Calculated properties

HSE06 on r2SCAN geometries gives an In atom (bonded to 6 O; 3.95 Å from the defect) at an O vacancy holding one H (charge -1; as H on metal; the missing O was bonded to 1 In, 2 Ga and 1 Zn; nearest metals Ga at 2.0 Å, Zn at 2.0 Å, Ga at 2.2 Å, In at 2.4 Å and Zn at 3.3 Å) in InGaZnO₄ in the amorphous state (remark: such values missed their lab check, which had only other elements; a learned potential made the glass; it may ionize in a larger cell; metals trap two of the electrons, and in HSE06 such forms are almost never as stable as charge +1) a quadrupole coupling constant C_Q of ¹¹⁵In of -180 MHz.

a collision-limit estimate on r2SCAN-D4//PBE0-D3(BJ) gives the gas-phase reaction Lu(NMe2)3 → Lu(NMe2)2 + NMe2 (remark: not checked against measurements) an upper-bound log10 k(p→∞) at 200 °C, with k in s⁻¹ of -14.8, an upper-bound log10 k(p→∞) at 300 °C, with k in s⁻¹ of -8.8 and an upper-bound log10 k(p→∞) at 400 °C, with k in s⁻¹ of -4.6.

harmonic transition-state theory on optB88-vdW//rev-vdW-DF2 gives MoOF* dissociation to MoF* + O* on C/Mo(110) with 8.9 C atoms/nm² (simulation cell of 1.12 nm² in the surface plane) (remark: the same calculation in rev-vdW-DF2 missed its lab check on clean surfaces' barriers; the surface itself rearranges; the layer rearranges into a higher form than its reference, and a lower one may exist; the layer has a lower arrangement that the search missed; may include a further rebuilding of the surface) a log10 of the backward rate constant in site⁻¹ s⁻¹ at 300 °C and unit coverages of 4.1.

transition-state theory on r2SCAN+rVV10 gives the reaction HfCp2Cl2 → Hf(C5H5)2Cl* + Cl* (HfCp2Cl2 = dichlorobis(cyclopentadienyl)hafnium) at a full inhibitor layer of acetic acid (bound by AcOH → C2H3O2* + ½ H2; 7.4 per nm²), less one molecule per cell, on bare W(110) surface (1.48 nm² surface unit cell, gas-phase pressure of 10 Pa) (remark: not checked against measurements; a product has no bond to the surface, and might desorb; from a constrained structure, not a true saddle; the inhibitors move aside, over an unknown barrier; the product can fall back, so it assumes a further step that takes 1 s; with estimated vibrations) a log10(net TOF / s⁻¹) at 150 °C, without competing reactions of -18.8, a log10(net TOF / s⁻¹) at 250 °C, without competing reactions of -17.9 and a log10(net TOF / s⁻¹) at 350 °C, without competing reactions of -17.4.

r2SCAN-D4//ωB97X-D3(BJ) predicts that the process AlFCl(g) + e⁻ → AlF(g) + Cl⁺(g) + 2e⁻ (remark: not checked against measurements) has a thermodynamic threshold (T = 0 K) of 16.26 eV.

RPBE//rev-vdW-DF2 gives NCH₂CHN(ads) → NCHCHN(ads) + H(ads) on NiAl(110) with mixed Al/Ni termination an activation energy from the adsorbed reactant of 1.02 eV.

r2SCAN ΔSCF gives an In atom (with a share of the trapped electrons; neighbours O at 2.11, 2.20, 2.20, 2.22 and 2.49 Å; nearest metal In at 2.84 Å; 2.12 Å from the defect) at an O vacancy (charge 0; the missing O was bonded to 3 In and 1 Ga; nearest metals In at 2.0 Å, In at 2.1 Å, In at 2.3 Å, Ga at 2.6 Å and In at 3.5 Å) in amorphous 5:1:3 indium-gallium-zinc oxide (remark: not checked against measurements; a learned potential made the glass; it may ionize in a larger cell) an In 3d XPS binding energy shift vs. the mean over In atoms in the defect-free film of -0.35 eV.

DD-PBE0 on HSE06 geometries gives F on O's site next to F on O's site in alpha-quartz SiO2 (P3221) (charge -1, spin 1/2, about C1 symmetry, nucleus: O with 2 Si at 1.60 to 1.61 Å, 3.31 Å from the atom with the most spin) (remark: this charge is never the stable one) an isotropic ¹⁷O hyperfine constant A_iso of -24.4 MHz, an A_dip(¹⁷O) (A∥ = A_iso + 2A_dip) of -2.12 MHz, a nuclear quadrupole coupling constant of ¹⁷O of -5.83 MHz and a net unpaired spin inside the atomic Voronoi polyhedron of 0.041 electrons.

r2SCAN+rVV10 gives H2O adsorbed on AlN(0001), with OH on three in four of the top Al atoms and H2O on the rest (molecularly adsorbed at 1.00 per nm²) (remark: not checked against measurements; the slab has an unscreened polarization field; the surface is metastable, as it has a lower form) an adsorption energy (negative if bound) of -0.83 eV.

rev-vdW-DF2 gives CCHCHO* + O* → CCHCO* + OH* on Ru(0001) (remark: not checked against measurements) a Δ_rE for separately adsorbed species of 0.54 eV.

PBE0-D3(BJ) on r2SCAN+rVV10 geometries gives the reaction P-O + NH3 → P-NH2 + H-O of one molecule with one P-O bond in Si₃₂P₄O₇₄ supercell representing PSG with Si/P = 8 (one representative 1.56 Å P–O bond in a 143° P–O–Si linkage, with 4 O ligands on the attacked P and 1 P and 1 Si on the leaving O) (remark: barely checked against measurements; the glass is a bond-switching model; probably about 0.2 eV too low, to judge by coupled cluster on molecules; the highest of 2 saddles; the H passes by way of another atom; a higher saddle may lie on the way) an energy of the transition state with respect to the separated reactants (free molecule and glass) of 1.54 eV.

RPBE on rescaled r2SCAN geometries gives interstitial H in ScAl (Pm-3m) (under 1 bar of H2, if no compound forms) (remark: not checked against measurements) a log₁₀ c_eq (dissolved H atoms per host atom, T = 100 °C) of -8.0, a log₁₀ c_eq (dissolved H atoms per host atom, T = 400 °C) of -5.8 and a log₁₀ c_eq (dissolved H atoms per host atom, T = 800 °C) of -4.7.